{"compound": "TaPd2Pt", "space_group": "I4/mmm", "method": "r²SCAN", "electrons per atom (filled shells, Ta 5d)": 3.7, "band centre from the Fermi level (filled shells, Ta 5d) [eV]": -3.48, "electrons per atom (filled shells, Pd 4d)": 9.2, "band centre from the Fermi level (filled shells, Pd 4d) [eV]": -3.57, "electrons per atom (filled shells, Pt 5d)": 8.9, "band centre from the Fermi level (filled shells, Pt 5d) [eV]": -3.86}
{"compound": "PbCu2(SeO3)2Br2", "space_group": "Cmcm", "method": "r²SCAN+U", "electrons per atom (filled shells, Pb 6s)": 2.0, "band centre from the valence band top (filled shells, Pb 6s) [eV]": -6.27, "electrons per atom (filled shells, Pb 6p)": 1.0, "band centre from the valence band top (filled shells, Pb 6p) [eV]": -2.41, "electrons per atom (filled shells, Cu 3d)": 9.2, "band centre from the valence band top (filled shells, Cu 3d) [eV]": -3.85}
{"compound": "La2Co3", "space_group": "Immm", "method": "r²SCAN", "electrons per atom (filled shells, La 5d)": 2.5, "band centre from the Fermi level (filled shells, La 5d) [eV]": -2.03, "electrons per atom (filled shells, La 4f)": 0.2, "band centre from the Fermi level (filled shells, La 4f) [eV]": -1.52, "electrons per atom (filled shells, Co 3d)": 7.7, "band centre from the Fermi level (filled shells, Co 3d) [eV]": -2.30}
{"compound": "Pu3Ga4Al7", "space_group": "C2/m", "method": "r²SCAN", "electrons per atom (filled shells, Ga 4p)": 2.1, "band centre from the Fermi level (filled shells, Ga 4p) [eV]": -3.38, "electrons per atom (filled shells, Al 3p)": 1.9, "band centre from the Fermi level (filled shells, Al 3p) [eV]": -3.69}
{"compound": "C19H15O2P", "space_group": "P-1", "method": "r²SCAN+rVV10", "electrons per atom (filled shells, O 2p)": 4.5, "band centre from the valence band top (filled shells, O 2p) [eV]": -4.86}
{"compound": "K2NaTaTe4", "space_group": "I-42m", "method": "r²SCAN+rVV10", "electrons per atom (filled shells, K 3p)": 6.0, "band centre from the valence band top (filled shells, K 3p) [eV]": -13.95, "electrons per atom (filled shells, Ta 5d)": 3.7, "band centre from the valence band top (filled shells, Ta 5d) [eV]": -2.10, "electrons per atom (filled shells, Te 5s)": 1.8, "band centre from the valence band top (filled shells, Te 5s) [eV]": -10.18}
{"compound": "La2HfPt3Ge4", "space_group": "P-4m2", "method": "r²SCAN", "electrons per atom (filled shells, La 5d)": 2.1, "band centre from the Fermi level (filled shells, La 5d) [eV]": -2.76, "electrons per atom (filled shells, La 4f)": 0.2, "band centre from the Fermi level (filled shells, La 4f) [eV]": -1.79, "electrons per atom (filled shells, Hf 5d)": 3.0, "band centre from the Fermi level (filled shells, Hf 5d) [eV]": -2.30}
{"compound": "Li3PdGa3O8", "space_group": "R-3m", "method": "r²SCAN", "electrons per atom (filled shells, Pd 4d)": 7.9, "band centre from the valence band top (filled shells, Pd 4d) [eV]": -3.42, "electrons per atom (filled shells, Ga 4s)": 0.5, "band centre from the valence band top (filled shells, Ga 4s) [eV]": -5.42, "electrons per atom (filled shells, Ga 4p)": 0.7, "band centre from the valence band top (filled shells, Ga 4p) [eV]": -3.70}
{"compound": "Sc6Pd5", "space_group": "Cmmm", "method": "r²SCAN", "electrons per atom (filled shells, Sc 3d)": 1.8, "band centre from the Fermi level (filled shells, Sc 3d) [eV]": -2.13, "electrons per atom (filled shells, Pd 4d)": 9.3, "band centre from the Fermi level (filled shells, Pd 4d) [eV]": -3.78}
{"compound": "Zn2TeO5", "space_group": "C2/c", "method": "r²SCAN", "electrons per atom (filled shells, Zn 3d)": 9.9, "band centre from the valence band top (filled shells, Zn 3d) [eV]": -4.20, "electrons per atom (filled shells, Te 5s)": 0.7, "band centre from the valence band top (filled shells, Te 5s) [eV]": -10.00, "electrons per atom (filled shells, Te 5p)": 1.2, "band centre from the valence band top (filled shells, Te 5p) [eV]": -5.78}
{"compound": "MnTiVSe2S2", "space_group": "Cm", "method": "r²SCAN", "electrons per atom (filled shells, Mn 3d)": 5.3, "band centre from the valence band top (filled shells, Mn 3d) [eV]": -3.20, "electrons per atom (filled shells, Ti 3d)": 2.7, "band centre from the valence band top (filled shells, Ti 3d) [eV]": -2.98, "electrons per atom (filled shells, V 3d)": 3.8, "band centre from the valence band top (filled shells, V 3d) [eV]": -1.60}
{"compound": "NpNi4Au", "space_group": "F-43m", "method": "r²SCAN", "electrons per atom (filled shells, Np 6d)": 3.3, "band centre from the Fermi level (filled shells, Np 6d) [eV]": -3.10, "electrons per atom (filled shells, Np 5f)": 4.0, "band centre from the Fermi level (filled shells, Np 5f) [eV]": -0.96, "electrons per atom (filled shells, Ni 3d)": 8.8, "band centre from the Fermi level (filled shells, Ni 3d) [eV]": -1.66}
{"compound": "CrFe2", "space_group": "P-3m1", "method": "r²SCAN", "electrons per atom (filled shells, Cr 3d)": 5.2, "band centre from the Fermi level (filled shells, Cr 3d) [eV]": -2.37, "electrons per atom (filled shells, Fe 3d)": 6.7, "band centre from the Fermi level (filled shells, Fe 3d) [eV]": -2.82}
{"compound": "Ca2Au3Bi", "space_group": "Pmm2", "method": "r²SCAN", "electrons per atom (filled shells, Au 5d)": 9.8, "band centre from the Fermi level (filled shells, Au 5d) [eV]": -4.42, "electrons per atom (filled shells, Bi 6s)": 1.9, "band centre from the Fermi level (filled shells, Bi 6s) [eV]": -11.11, "electrons per atom (filled shells, Bi 6p)": 4.0, "band centre from the Fermi level (filled shells, Bi 6p) [eV]": -2.73}
{"compound": "NaCuUSe4", "space_group": "P21/m", "method": "r²SCAN", "electrons per atom (filled shells, Cu 3d)": 9.6, "band centre from the Fermi level (filled shells, Cu 3d) [eV]": -2.44, "electrons per atom (filled shells, U 6d)": 2.5, "electrons per atom (filled shells, U 5f)": 2.9, "band centre from the Fermi level (filled shells, U 5f) [eV]": -0.88, "electrons per atom (filled shells, Se 4p)": 4.5}
{"compound": "LaPdCd", "space_group": "P-62m", "method": "r²SCAN", "electrons per atom (filled shells, La 5d)": 2.3, "band centre from the Fermi level (filled shells, La 5d) [eV]": -2.06, "electrons per atom (filled shells, La 4f)": 0.2, "band centre from the Fermi level (filled shells, La 4f) [eV]": -1.81, "electrons per atom (filled shells, Pd 4d)": 9.4, "band centre from the Fermi level (filled shells, Pd 4d) [eV]": -3.17}
{"compound": "ScMgAg", "space_group": "P-62m", "method": "r²SCAN", "electrons per atom (filled shells, Sc 3d)": 1.9, "band centre from the Fermi level (filled shells, Sc 3d) [eV]": -1.27, "electrons per atom (filled shells, Ag 4d)": 9.8, "band centre from the Fermi level (filled shells, Ag 4d) [eV]": -5.42}
{"compound": "La3Rh4In2", "space_group": "C2/m", "method": "r²SCAN", "electrons per atom (filled shells, In 5s)": 1.1, "band centre from the Fermi level (filled shells, In 5s) [eV]": -6.15, "electrons per atom (filled shells, In 5p)": 1.9, "band centre from the Fermi level (filled shells, In 5p) [eV]": -2.55}
{"compound": "Ba5RhSb2", "space_group": "Pbam", "method": "r²SCAN+rVV10", "electrons per atom (filled shells, Sb 5p)": 4.9, "band centre from the Fermi level (filled shells, Sb 5p) [eV]": -1.88}
{"compound": "Zr4TaZn5", "space_group": "P4/mmm", "method": "r²SCAN", "electrons per atom (filled shells, Zr 4d)": 3.5, "band centre from the Fermi level (filled shells, Zr 4d) [eV]": -1.79, "electrons per atom (filled shells, Ta 5d)": 4.5, "band centre from the Fermi level (filled shells, Ta 5d) [eV]": -2.06, "electrons per atom (filled shells, Zn 3d)": 9.9, "band centre from the Fermi level (filled shells, Zn 3d) [eV]": -7.37}
{"compound": "FrCm(SO4)2", "space_group": "P-3", "method": "r²SCAN", "electrons per atom (filled shells, Cm 6d)": 1.1, "band centre from the valence band top (filled shells, Cm 6d) [eV]": -4.61, "electrons per atom (filled shells, Cm 5f)": 7.1, "band centre from the valence band top (filled shells, Cm 5f) [eV]": -0.73, "electrons per atom (filled shells, S 3p)": 1.2, "band centre from the valence band top (filled shells, S 3p) [eV]": -6.39}
{"compound": "NaTiVS4", "space_group": "Cm", "method": "r²SCAN", "electrons per atom (filled shells, Ti 3d)": 2.6, "electrons per atom (filled shells, V 3d)": 3.7, "band centre from the valence band top (filled shells, V 3d) [eV]": -2.02, "electrons per atom (filled shells, S 3p)": 4.7, "band centre from the valence band top (filled shells, S 3p) [eV]": -3.09}
{"compound": "InSnSb", "space_group": "P63mc", "method": "r²SCAN+rVV10", "electrons per atom (filled shells, In 5s)": 1.4, "band centre from the Fermi level (filled shells, In 5s) [eV]": -4.92, "electrons per atom (filled shells, In 5p)": 1.6, "electrons per atom (filled shells, Sn 5s)": 1.5, "band centre from the Fermi level (filled shells, Sn 5s) [eV]": -7.12, "electrons per atom (filled shells, Sn 5p)": 2.3}
{"compound": "Sr5GeBi2", "space_group": "Pnma", "method": "r²SCAN+rVV10", "electrons per atom (filled shells, Ge 4s)": 1.7, "band centre from the valence band top (filled shells, Ge 4s) [eV]": -6.98, "electrons per atom (filled shells, Ge 4p)": 4.4, "band centre from the valence band top (filled shells, Ge 4p) [eV]": -0.57, "electrons per atom (filled shells, Bi 6s)": 1.8, "band centre from the valence band top (filled shells, Bi 6s) [eV]": -9.88}
{"compound": "CH3O4PZn", "space_group": "R-3", "method": "r²SCAN+rVV10", "electrons per atom (filled shells, P 3p)": 1.3, "band centre from the valence band top (filled shells, P 3p) [eV]": -5.21, "electrons per atom (filled shells, O 2p)": 5.0, "band centre from the valence band top (filled shells, O 2p) [eV]": -3.24}
{"compound": "Mo2Co3Ir3", "space_group": "Pm", "method": "r²SCAN", "electrons per atom (filled shells, Mo 4d)": 5.3, "band centre from the Fermi level (filled shells, Mo 4d) [eV]": -3.49, "electrons per atom (filled shells, Co 3d)": 7.7, "band centre from the Fermi level (filled shells, Co 3d) [eV]": -2.45, "electrons per atom (filled shells, Ir 5d)": 7.9, "band centre from the Fermi level (filled shells, Ir 5d) [eV]": -3.86}
{"compound": "In3SnBi4", "space_group": "C2/m", "method": "r²SCAN+rVV10", "electrons per atom (filled shells, In 5s)": 1.3, "band centre from the Fermi level (filled shells, In 5s) [eV]": -4.90, "electrons per atom (filled shells, In 5p)": 1.8, "electrons per atom (filled shells, Sn 5s)": 1.6, "band centre from the Fermi level (filled shells, Sn 5s) [eV]": -6.66, "electrons per atom (filled shells, Sn 5p)": 2.4}
{"compound": "ordered Mg1.5Zn2.5Ga", "space_group": "C2/c", "method": "r²SCAN", "electrons per atom (filled shells, Zn 3d)": 10, "band centre from the Fermi level (filled shells, Zn 3d) [eV]": -7.91, "electrons per atom (filled shells, Ga 4s)": 1.7, "band centre from the Fermi level (filled shells, Ga 4s) [eV]": -6.27, "electrons per atom (filled shells, Ga 4p)": 3.2, "band centre from the Fermi level (filled shells, Ga 4p) [eV]": -3.45}
{"compound": "Na2InNpSe4", "space_group": "P2/m", "method": "r²SCAN+rVV10", "electrons per atom (filled shells, Se 4p)": 4.7, "band centre from the Fermi level (filled shells, Se 4p) [eV]": -3.02}
{"compound": "RuRhIn2", "space_group": "Fm-3m", "method": "r²SCAN", "electrons per atom (filled shells, In 5p)": 2.0, "band centre from the Fermi level (filled shells, In 5p) [eV]": -3.80}
{"compound": "Sr2ScRh4Sn3", "space_group": "P-4m2", "method": "r²SCAN", "electrons per atom (filled shells, Sn 5p)": 2.9, "band centre from the Fermi level (filled shells, Sn 5p) [eV]": -2.97}
{"compound": "Sc2Ta4Al3C3", "space_group": "C2/c", "method": "r²SCAN", "electrons per atom (filled shells, C 2p)": 3.3, "band centre from the Fermi level (filled shells, C 2p) [eV]": -4.33}